Calculated properties

At the PBEsol+SOC level, the (110) surface of TaCo2In (Fm-3m) (4.3 Å film) shows a work function of 4.48 eV.
At the r2SCAN level, Cu₂GeSTe₂ (Cm) shows an electronic DOS in a window of about ±0.4 eV centered on the Fermi energy of 0.289 states/eV per atom.
At the r2SCAN level, Y₂Ni₃MnGe₄ (C222) (remark: not the ground state) shows a cell length a of 5.703 angstrom, a cell parameter along the b axis of 5.712 angstrom and a c of 10.01 angstrom.
According to LDA, PbCd₂Se₃ (C2/c) (remark: doubtful: it includes the strain energy of another functional's geometry) has an E_form of -0.50 eV per atom.
At the LDA level, a (110)-oriented Li₂CaGe surface (Fm-3m) (film thickness 6.9 Å) shows a γ_surf of 0.95 J/m2.
At the PBEsol level, CoAg (P-6m2) shows an electronic DOS in a window of about ±0.4 eV centered on the Fermi energy of 0.791 states/eV per atom, a spin polarization near EF of -55.81 % and a largest atomic spin magnetic moment of 1.765 Bohr magnetons.
According to r2SCAN, the V_Ti⁰ defect (13-fold site) in Zr₆Ti₁₂O (R-3m) (38-atom supercell, elemental reference states) has an E_f of 2.24 eV.
According to PBEsol, the Br_Se defect (site 3 of 4) in CsTi₅Se₈ (C2/m) (on 1 of 16 sublattice sites) has an electronic DOS in a window of about ±0.4 eV centered on the Fermi energy of 0.696 states/eV per atom.